Simulation summary

Formula & Symmetry & System & Theory & Remark & Result \\
\hline
dimanganese trisulfide & R$\bar{3}$c & - & AM05 & - & magnetic moment 0.0 μ_B/atom \\
Pb3HgSnS5 & I4mm & at 2 GPa & PET-OMat-S (machine-learned potential) & - & cell volume per atom 25 Å^3/atom \\
Al4PAs3 & Pmm2 & +3% biaxial strain in the (001) plane & HSE06@PBE & - & theoretical E$_g$^dir 1.787 eV \\
titanium molybdenum nitride (TiMoN) & P3m1 & - & SevenNet-l3i5 (machine-learned potential) & - & modulus of rigidity (Hill average) 87.88 GPa; VRH Young's modulus 238.3 GPa; C$_{11}$ 400.0 GPa; C$_{12}$ 184.6 GPa; C$_{13}$ 213.4 GPa; C$_{33}$ 472.5 GPa \\
yttrium gallium aluminum nitride (YGaAl$_2$N$_4$) & P3m1 & - & LDA & - & theoretical VBM–CBM gap 2.0 eV \\
Zn$_4$SSe$_2$Te & P3m1 & - & PBE+D3(BJ) & - & orientationally averaged effective hole mass (harmonic average) 0.269 m_e \\
TaNb5 & P2/m & - & PET-MAD-S 1.6 (machine-learned potential) & without LO-TO splitting & highest optical phonon frequency at Γ 161 cm^-1 \\
molybdenum indium selenide (Mo$_3$InSe$_3$) & P6$_3$/m & - & PET-OMAD-S (machine-learned potential) & - & minimum optical phonon frequency ω$_{min}$ at the Γ point (imaginary modes negative) 39.42 cm^-1 \\